DFT results

compound  space group  case  functional  remark  result
amorphous InGaZnO$_4$ cooled from the melt at 3 K/ps  -  H atom (neighbours Zn at 1.67 Å (which has 4 O), Zn at 1.71 Å (3 O); nearest O at 2.26 and 2.35 Å) with the most spin in its sphere at interstitial H (charge 0; as H on metal; nearest metals Zn at 1.7 Å, Zn at 1.7 Å, Ga at 2.8 Å, In at 3.1 Å and In at 3.2 Å)  r2SCAN meta-GGA  a learned potential made the glass; the structure isn't a minimum in HSE06; this form is never the stable one in HSE06  Fermi contact term of the ¹H hyperfine interaction 681 MHz; smallest-magnitude eigenvalue of the ¹H hyperfine matrix 678 MHz; ¹H hyperfine coupling tensor principal component (intermediate in magnitude) 680 MHz; ¹H HFCC (largest-magnitude principal component) 684 MHz
methylated amorphous SiO2 (a model of SiOCH), with 2.8 Si-CH3 and 1.4 OH per nm²  -  reaction O-H* + BuCHCH2 → O-(BuCHCH2·H)* (BuCHCH2 = 1-hexene), 1.45 nm² cell, gas at 10 Pa  transition-state theory on ωB97M-V//r2SCAN+rVV10  r2SCAN+rVV10 missed its lab check on sticking probabilities; one patch of a glass that a learned potential made; the slab may have a lower form  log₁₀ of the net reaction rate per surface site (s⁻¹) at 150 °C, side reactions ignored -16.9; log₁₀ of the net reaction rate per surface site (s⁻¹) at 250 °C, side reactions ignored -14.0; log₁₀ of the net reaction rate per surface site (s⁻¹) at 350 °C, side reactions ignored -11.9; log₁₀ of the net reaction rate per surface site (s⁻¹) at 450 °C, side reactions ignored -10.4
clean Ru(0001)  -  reaction [C2H2N3]H* + Hf(NMe2)4 → [C2H2N3]Hf(NMe2)3* + HNMe2 (Hf(NMe2)4 = tetrakis(dimethylamido)hafnium) at a full inhibitor layer of 1,2,4-triazole (bound by triazole → C2H3N3*; 3.8 per nm²), less one molecule per cell,, 1.57 nm² supercell, gas pressure 10 Pa  transition-state theory on r2SCAN+rVV10  not checked against measurements; from a constrained structure, not a true saddle; the separated products may be too high; the top may be a constrained point on the way into the layer; with estimated vibrations  log₁₀ of the net reaction rate per surface site (s⁻¹) at 150 °C, side reactions ignored 4.1; log₁₀ of the net reaction rate per surface site (s⁻¹) at 250 °C, side reactions ignored 3.7; log₁₀ of the net reaction rate per surface site (s⁻¹) at 350 °C, side reactions ignored 2.3
monoclinic hafnium oxide (HfO$_2$)  P2$_1$/c, No. 14  monoclinic baddeleyite, a < b < c, β = 100°, under (100) biaxial tension with equal in-plane strains and zero out-of-plane normal stress  r2SCAN meta-GGA  -  stored elastic energy when biaxially strained by 5.2% 73.1 meV/atom; stored elastic energy when biaxially strained by 5.5% 69.5 meV/atom; stored elastic energy when biaxially strained by 6% 64.7 meV/atom